Compound; Method; Nearest-neighbour distance to Ru at the saddle point for the most facile hop [Å]; z_TS − z_top(clean) for the lowest-barrier hop [Å]; Bader charge at the saddle point of the lowest-barrier hop [e]; Magnitude of the Hirshfeld atomic spin population N↑ − N↓ of the adatom at the easiest hop's saddle point [Bohr magnetons]
isolated Al adatom on Ru(0001) under 3% biaxial tensile strain; r²SCAN+rVV10; 2.39; 1.83; 1.07; 0.00